fluorite-type SiO2 (space group Fm-3m) by GW (G₀W₀@PBE) → calculated VBM–CBM gap 3.3 eV; vs lab value: SiO2 (α-quartz, P3121): band gap = 8.9 eV
4H-Si, under biaxial strain of +1% in the (11-20) plane by DFT-PBE → calculated VBM–CBM gap 0.5 eV; vs lab value: unstrained Si (phase not stated): band gap = 1.12 eV (near room temperature)
ordered GeS0.25Se0.25Te0.5 (space group Pm, monoclinic) by PBEsol0 → calculated VBM–CBM gap 1.3 eV
FeMn (space group P4/nmm, tetragonal), +1.5% equibiaxial strain in (001), other strain components zero by DFT-PBEsol → calculated VBM–CBM gap 0.0 eV
VNaSeS (space group P-6m2, hexagonal), keeping the NaNbSeS lattice by DFT-PBE → calculated VBM–CBM gap 0.0 eV
rutile TiO2 (space group P42/mnm), +1% biaxial strain in the (001) plane by DFT-HSE06 → calculated VBM–CBM gap 3.3 eV; vs lab value: unstrained TiO2 (rutile, P42/mnm): band gap = 3.0 eV (bulk)
Tl3PBr6 (space group Fm-3m, cubic), P = 0.5 GPa by PBE0@PBE → calculated VBM–CBM gap 1.6 eV
K3Sb2Cl9 (space group P321), -1.5% biaxial strain in the (0001) plane by HSE06@PBE → calculated VBM–CBM gap 3.1 eV
wurtzite AlSb, shear strain of +1.5% between the [11-20] and [0001] directions by HSE06@PBE → calculated VBM–CBM gap 1.6 eV; vs lab value: unstrained AlSb (phase not stated): band gap = 1.6 eV (indirect, approximate absorption edge, optical absorption)
RbCsFCl (space group P4mm, tetragonal), +0.5% strain applied along the [110] axis by DFT-PBE → calculated VBM–CBM gap 4.8 eV
ordered In0.5Al0.5YN2 (space group P-4m2, tetragonal) by DFT-r2SCAN → calculated VBM–CBM gap 0.5 eV
ordered CdS0.75Se0.25 (space group P3m1, trigonal), -1.5% equibiaxial strain in (0001), other strain components zero by B3LYP → calculated VBM–CBM gap 1.9 eV